First-principles data

crystal	space group	case	functional	remark	result
Ru	P6<sub>3</sub>/mmc	ordered substitutional alloy with Zn occupying 1/16 of the Ru sites, P-6m2 Ru<sub>15</sub>Zn cell, zero net charge, [0001] tensile loading, transverse and shear stresses relaxed	r2SCAN meta-GGA	run without spin, though a magnetic state lies lower at the highest stress	transverse strain perpendicular to the loading direction and to [2-1-10] at 15% tensile strain -2.9 %; transverse strain perpendicular to the loading direction and to [2-1-10] at 17.5% tensile strain -3.3 %
BAs	F-43m	in tension along [210], other stresses relaxed	r2SCAN meta-GGA	-	transverse strain perpendicular to the loading direction and to [001] at 15% tensile strain -0.4 %; transverse strain perpendicular to the loading direction and to [001] at 17.5% tensile strain -0.3 %; transverse strain perpendicular to the loading direction and to [001] at 20% tensile strain -0.2 %; transverse strain perpendicular to the loading direction and to [001] at 22.5% tensile strain -0.1 %; transverse strain perpendicular to the loading direction and to [001] at 25% tensile strain 0.0 %; transverse strain perpendicular to the loading direction and to [001] at 27.5% tensile strain 0.1 %
Re	P6<sub>3</sub>/mmc	tensile loading in the [2-1-10] direction, uniaxial stress state	r2SCAN meta-GGA	in r2SCAN the structure is unstable, or nearly so, even before it's strained; the structure may change to another form before the highest stress	transverse strain along [0001] at 15.6% tensile strain -4.8 %; transverse strain along [0001] at 16.2% tensile strain -4.9 %; transverse strain along [0001] at 17.5% tensile strain -5.2 %
Hf	P63/mmc	in tension along [10-10], other stresses relaxed	r2SCAN meta-GGA	past the first instability in r2SCAN	transverse strain perpendicular to the loading direction and to [-12-10] at 22.5% tensile strain -10.0 %; transverse strain perpendicular to the loading direction and to [-12-10] at 25% tensile strain -11.5 %; transverse strain perpendicular to the loading direction and to [-12-10] at 27.5% tensile strain -13.1 %
HfO<sub>2</sub>	Pca2<sub>1</sub>	polar o-phase (b < c < a setting), uniaxial tensile stress along [100], lateral stresses relaxed	r2SCAN meta-GGA	-	transverse strain perpendicular to the loading direction and to [010] at 1% tensile strain -0.2 %; transverse strain perpendicular to the loading direction and to [010] at 2.5% tensile strain -0.4 %; transverse strain perpendicular to the loading direction and to [010] at 3.8% tensile strain -0.5 %; transverse strain perpendicular to the loading direction and to [010] at 4.4% tensile strain -0.4 %; transverse strain perpendicular to the loading direction and to [010] at 5% tensile strain -0.3 %
SiC	F-43m	tensile loading in the [210] direction, uniaxial stress state	r2SCAN meta-GGA	-	transverse strain along [001] at 15% tensile strain -4.6 %; transverse strain along [001] at 17.5% tensile strain -5.5 %; transverse strain along [001] at 20% tensile strain -6.5 %; transverse strain along [001] at 22.5% tensile strain -7.5 %; transverse strain along [001] at 25% tensile strain -8.7 %; transverse strain along [001] at 27.5% tensile strain -10.0 %
ZrO<sub>2</sub>	P4<sub>2</sub>/nmc	tetragonal phase, pulled along [100] with every other stress component zero	r2SCAN meta-GGA	past the first instability in r2SCAN	transverse strain along [010] at 17.5% tensile strain -7.9 %; transverse strain along [010] at 20% tensile strain -8.7 %; transverse strain along [010] at 22.5% tensile strain -9.3 %; transverse strain along [010] at 25% tensile strain -9.7 %; transverse strain along [010] at 27.5% tensile strain -10.1 %; transverse strain along [010] at 30% tensile strain -10.5 %
KTaO<sub>3</sub>	Pm-3m	cubic perovskite, uniaxial tension along [100], lateral stresses relaxed	r2SCAN meta-GGA	past the first instability in r2SCAN	transverse strain along [010] at 1% tensile strain -0.1 %; transverse strain along [010] at 2.5% tensile strain -0.4 %; transverse strain along [010] at 5% tensile strain -0.7 %; transverse strain along [010] at 7.5% tensile strain -1.0 %; transverse strain along [010] at 10% tensile strain -1.3 %; transverse strain along [010] at 12.5% tensile strain -1.5 %
GaN	F-43m	tensile loading in the [100] direction, uniaxial stress state	r2SCAN meta-GGA	past the first instability in r2SCAN	transverse strain perpendicular to the loading direction and to [010] at 35% tensile strain -5.4 %; transverse strain perpendicular to the loading direction and to [010] at 37.5% tensile strain -5.3 %; transverse strain perpendicular to the loading direction and to [010] at 40% tensile strain -5.3 %; transverse strain perpendicular to the loading direction and to [010] at 42.5% tensile strain -5.3 %; transverse strain perpendicular to the loading direction and to [010] at 45% tensile strain -5.2 %; transverse strain perpendicular to the loading direction and to [010] at 47.5% tensile strain -5.4 %